Computed values

WC predicts that bismuth substituting for hafnium (site 2 of 2) in HfO4Sn in Pmmm, orthorhombic (1 out of 4) (remark: doubtful: it includes the strain energy of another functional's geometry) has a substitution energy of 8.5 eV.
r2SCAN-L gives selenium substituting for arsenic in Ag2AsS4Zn in I-4, tetragonal (1 out of 4) (remark: doubtful: it includes the strain energy of another functional's geometry) a substitution energy of 1.1 eV.